Compound, Symmetry, Case, Functional, Remark, Result
Ag3BiS2Te2, #5, -, r2SCAN, -, volume 29.1 Å³ per atom
CoSi (cobalt monosilicide), #62, +0.5% uniaxial strain along [010], PBEsol, -, "density of states within about 0.2 eV of the Fermi level 0.594 states/eV per atom; energy relative to the unstrained cell 0.055 meV/atom; uniaxial stress, positive in tension 0.435 GPa"
YB (yttrium boride), #166, -, PET-OMAD-S (machine-learned potential), without LO-TO splitting, highest zone-center phonon 654 cm⁻¹
ordered Ga0.5Al0.5N, #129, at 2 GPa, r2SCAN, without LO-TO splitting, highest zone-center phonon 758 cm⁻¹
Ni2GeO4, Fd-3m, at 4 GPa, rigid-ion Morse (force field), without LO-TO splitting, highest zone-center phonon 914 cm⁻¹
MgCdZn2O4, Pmm2, -, r2SCAN-L, doubtful: it includes the strain energy of another functional's geometry, formation energy -1.76 eV per atom
intermetallic Nb6RhAu, #200, -, SevenNet-l3i5 (machine-learned potential), -, lowest optical phonon at the zone centre (negative if imaginary) 73.01 cm⁻¹
BaCaNi2Ru2Ge4, #21, -, r2SCAN, -, density 6.938 g/cm³; mean distance to the nearest neighbour 2.568 Å; lattice constant a 5.761 Å; lattice constant b 11.32 Å; lattice constant c 5.779 Å; mean distance from Ca to its 16 nearest neighbours 3.380 Å